Computed values

Q: What does r²SCAN give for Ti2V3Mn intermetallic (space group R-3m)?
A: The interband ε2 (3 eV) is 21 and the interband ε2 (5 eV) is 9.7.

Task: estimate the r²SCAN result for Nb4CTe5 (space group C2/m).
Answer: interband ε2 (0.5 eV) 29, interband ε2 (0.75 eV) 25, interband ε2 (1 eV) 22, interband ε2 (1.25 eV) 18, interband ε2 (1.5 eV) 16 and interband ε2 (2 eV) 13

Q: What does r²SCAN give for YSc2Cu2Ga2 intermetallic (space group R-3m)?
A: The interband ε2 (3 eV) is 11 and the interband ε2 (5 eV) is 7.7.

Q: What does r²SCAN give for InIrO4 (indium iridium oxide) (space group I41md)?
A: The interband ε2 (0.5 eV) is 12, the interband ε2 (0.75 eV) is 13, the interband ε2 (1 eV) is 10, the interband ε2 (1.25 eV) is 13, the interband ε2 (1.5 eV) is 7.1 and the interband ε2 (2 eV) is 3.4.

Task: estimate the r²SCAN+rVV10 result for ZrNbSe4 (zirconium niobium selenide) (space group C2/m).
Answer: interband ε2 (0.5 eV) 3.0, interband ε2 (0.75 eV) 7.4, interband ε2 (1 eV) 9.2, interband ε2 (1.25 eV) 11, interband ε2 (1.5 eV) 12 and interband ε2 (2 eV) 7.9

Q: What does r²SCAN give for ThBeSn intermetallic (space group P63/mmc)?
A: The interband ε2 (0.5 eV) is 42, the interband ε2 (0.75 eV) is 38, the interband ε2 (1 eV) is 29, the interband ε2 (1.25 eV) is 26, the interband ε2 (1.5 eV) is 29 and the interband ε2 (2 eV) is 15.

Task: estimate the r²SCAN result for HfPd2Cu intermetallic (space group P4/mmm).
Answer: interband ε2 (3 eV) 11 and interband ε2 (5 eV) 13

Q: What does r²SCAN give for YSc4Se5 (yttrium scandium selenide) (space group Immm)?
A: The interband ε2 (0.5 eV) is 7.6, the interband ε2 (0.75 eV) is 3.6, the interband ε2 (1 eV) is 2.7, the interband ε2 (1.25 eV) is 2.4, the interband ε2 (1.5 eV) is 2.4 and the interband ε2 (2 eV) is 2.2.

Task: estimate the r²SCAN result for VPtB (vanadium platinum boride) (space group Cmcm).
Answer: interband ε2 (3 eV) 17 and interband ε2 (5 eV) 10

Task: estimate the r²SCAN+rVV10 result for HgIn2Te2 (mercury indium telluride) (space group P21/m).
Answer: interband ε2 (3 eV) 14 and interband ε2 (5 eV) 6.6

Task: estimate the r²SCAN result for YAu6Zn6 intermetallic (space group P6/mmm).
Answer: interband ε2 (0.5 eV) 90, interband ε2 (0.75 eV) 80, interband ε2 (1 eV) 61, interband ε2 (1.25 eV) 57, interband ε2 (1.5 eV) 37 and interband ε2 (2 eV) 20

Q: What does r²SCAN give for CaZr4Zn5 intermetallic (space group P4/mmm)?
A: The interband ε2 (3 eV) is 14 and the interband ε2 (5 eV) is 6.2.